Simulation summary

## TlOBr [No. 59], constrained to the TlOCl lattice
rev-vdW-DF2 results
bulk modulus: 55 GPa

## LiScSeTe [R3m]
PBEsol results
bulk modulus: 27 GPa

## Fe3CoPtNi7 [Pmmm]
MACE-MPA-0 (machine-learned potential) results
bulk modulus: 210 GPa

## C5H5I3GaN [No. 14], constrained to the C5H5Br3GaN lattice
r2SCAN+D3(BJ) results
bulk modulus: 23 GPa

## ZrBaN2 [No. 122]
PBEsol results
bulk modulus: 86 GPa

## W5Se2 [I4/mmm]
GFN1-xTB (tight binding) results
remark: doubtful: it relaxed to a cell whose proportions differ from the given one's by over 8%
bulk modulus: 81 GPa

## Pd7Hf [No. 225], at 3 GPa
SevenNet-l3i5 (machine-learned potential) results
bulk modulus: 203 GPa

## In3Rh2Fe [No. 123]
PET-OMat-S (machine-learned potential) results
remark: not the ground state
bulk modulus: 116 GPa

## Lu4CSe3 [No. 65]
SevenNet-0 (machine-learned potential) results
bulk modulus: 86 GPa

## Sc2Co3Al [P63/mmc]
r2SCAN results
remark: doubtful: a missing or small moment may come from starting with too little spin, or none
bulk modulus: 148 GPa

## CuPt5 [No. 189]
SevenNet-l3i5 (machine-learned potential) results
bulk modulus: 206 GPa

## GaBAs2 [R3m]
PET-OMat-S (machine-learned potential) results
bulk modulus: 84 GPa

## Fe3RuTi4 [No. 139], I4/mmm configuration, 50% heteroatomic pairs
PET-OMat-S (machine-learned potential) results
bulk modulus: 183 GPa

## CaRb2Cl2I2 [No. 139]
PET-MAD-S 1.6 (machine-learned potential) results
bulk modulus: 16 GPa

## ordered Ge0.875Sn0.125 [No. 215]
LDA results
bulk modulus: 67 GPa

## TlRhNbLi [No. 216]
MACE-MPA-0 (machine-learned potential) results
bulk modulus: 157 GPa

## W8Al [No. 139]
EAM (force field) results
bulk modulus: 252 GPa

## AlFe2Hf [No. 221]
PET-OMat-S (machine-learned potential) results
bulk modulus: 153 GPa

## AlAg2BaS4 [No. 121]
PET-MAD-S 1.6 (machine-learned potential) results
bulk modulus: 57 GPa

## Rb2MgCdF6 [Fm-3m]
vdW-DF-cx results
bulk modulus: 62 GPa

## K2Li2HfS4 [C2/m], on the lattice of K2Li2HfSe4
HSE06 results
bulk modulus: 19 GPa

## ZnPtHfMg [No. 111]
PET-OMat-S (machine-learned potential) results
bulk modulus: 119 GPa

## TaCu2Al5 [I4/mmm]
PBEsol results
bulk modulus: 129 GPa

## SnAlNb4 [No. 97]
HSE06 results
bulk modulus: 164 GPa